First-principles data

Bi4SbScTe9 (#8), atomically thin sheet, layer count 1; r²SCAN+rVV10 (remark: doubtful); ionization potential 5.61 eV
Hf3PtS8, neutral hafnium-site vacancy (site 1 of 2) in a sheet, supercell of 36 atoms; PBEsol; ionization potential 5.75 eV
As2BaMg2 (#139), (100) surface plane, 8.6 Å slab; HSE06; ionization potential 4.24 eV
BiCa2OSbSr2 (#107), (100) surface plane, 9.5 Å slab; r²SCAN; ionization potential 2.70 eV
F6MoZn (#148), (11-20) surface plane, 13.0 Å slab; r²SCAN; ionization potential 6.18 eV
ordered Mg0.5Zn0.5Te (#62), (001) surface plane, 11.5 Å slab; r²SCAN; ionization potential 5.11 eV
GaHSiSr (#156), (11-20) surface plane, 8.3 Å slab; HSE12; ionization potential 4.33 eV
ordered Mg0.5Cd0.25Zn0.25Se (#8), (010) surface plane, 8.3 Å slab; PBEsol; ionization potential 6.08 eV
CaPb2O2Cl2, sheet; HISS; ionization potential 7.25 eV
Tl2Cu2SnSe4 (Fmm2), (110) surface, 4.0 Å film; r²SCAN; ionization potential 5.22 eV
copper niobate (#2), (100) surface plane, 10.9 Å slab; HSE06 (remark: not the ground state); ionization potential 7.42 eV
F6LiPdRb (#149), (11-20) surface plane, 7.9 Å slab; PBEsol; ionization potential 7.48 eV
Ba4S2Sb (#63), (110) surface plane, 8.9 Å slab; r²SCAN+D4; ionization potential 1.95 eV
corundum-type Ti2O3 (R-3c), (11-20) surface, 7.6 Å film; HSE06 (remark: doubtful: this k-mesh is coarse for a metal); ionization potential 4.21 eV
P4Pd2Sr (#139), (100) surface plane, 13.8 Å slab; HSE06; ionization potential 4.49 eV
BaCdOPo (#186), (11-20) surface plane, 6.7 Å slab; r²SCAN; ionization potential 4.71 eV